Simulation summary

titanium monosilicide [Cmmm, orthorhombic] / PET-OMAD-S (machine-learned potential) / lowest optical-branch frequency at the BZ center (negative for an imaginary mode): 182.5 cm-1
YZnIn [Imma, orthorhombic], ε_[010] = -1.5%, uniaxial / revPBE / volume per atom: 22.8 Å3/atom
Bi<sub>2</sub>ZrWO<sub>8</sub> [C2, monoclinic], (010) biaxial strain, ε = +1.2% / PBE (remark: doubtful) / electron effective mass m*: 0.80 m0
face-centered cubic elemental magnesium / PBEsol / stiffness matrix element C44: 25.41 GPa / isotropic Poisson ratio (VRH): 0.315 / longitudinal sound velocity v<sub>l</sub> (polycrystalline): 5.698 km/s / polycrystalline shear wave velocity: 2.960 km/s / elastic-constant Debye temperature T<sub>D</sub>: 349.0 K [expt.: Mg (P63/mmc): Poisson's ratio = 0.29 (>99% pure), longitudinal speed of sound = 5.8 km/s, transverse speed of sound = 3.08 km/s; Mg (phase not stated): Debye temperature = 320 K (calorimetric, non-cubic crystal, approximate average value, specific heat)]
TiPtAl2 [Pmc21] / PBEsol / lattice parameter a: 4.484 Å / unit-cell edge length b: 5.501 Å / c: 4.892 Å / ρ: 8.171 g/cm^3 / mean NN distance: 2.663 Å
WTaCSi [R3m, rhombohedral] / PET-OMAD-S (machine-learned potential) / volume per atom: 13.2 Å3/atom
wurtzite zinc monoxide, uniaxially strained by +1.5% along [11-20], zero transverse strain / HSE06@PBE / calculated energy band gap: 2.53 eV [expt.: unstrained ZnO (wurtzite, P63mc): band gap = 3.4 eV (300 K)]
Zn<sub>2</sub>MgBr<sub>6</sub> [P-3m1, trigonal] / PBE / ΔH<sub>f</sub>: -0.91 eV per atom
Ag<sub>3</sub>Cu<sub>3</sub>Sn<sub>2</sub> [Pmm2, orthorhombic], under an applied pressure of 5 GPa / PBEsol / volume per atom: 15.5 Å3/atom
ZrWSi<sub>2</sub> [Pmmm, orthorhombic] / PBEsol (remark: doubtful: the k-mesh, or the interpolation on it, may be too coarse) / density of states within about 0.2 eV of the Fermi energy: 0.553 states/eV per atom
β-hafnium nitride bromide / MACE-MPA-0+D3(BJ) (machine-learned potential) / lowest optical-branch frequency at the BZ center (negative for an imaginary mode): 75.01 cm-1
CuAlSiO4 [I212121], at 3 GPa / PBEsol (remark: doubtful) / m<sub>h</sub>* (harmonic average over directions): 5.422 m0
molybdenum monoarsenide [I4<sub>1</sub>md, tetragonal] / PBEsol / ρ: 8.919 g/cm^3 / mean NN distance: 2.537 Å / lattice parameter a: 3.328 Å / c: 11.49 Å / average Mo-site bond length (6 nearest neighbors): 2.539 Å
Ga<sub>2</sub>CS [R3m, rhombohedral] / PBEsol (remark: without LO-TO splitting) / highest optical phonon frequency at Γ: 638 cm-1
ordered SnS<sub>0.5</sub>Se<sub>0.5</sub> [Cm, monoclinic] / TPSS (remark: doubtful: it includes the strain energy of another functional's geometry) / energy relative to the Pmn21 ordering: 0.794 meV/atom
TiNiSi4 [Amm2], at 4 GPa / WC / volume per atom: 12.8 Å3/atom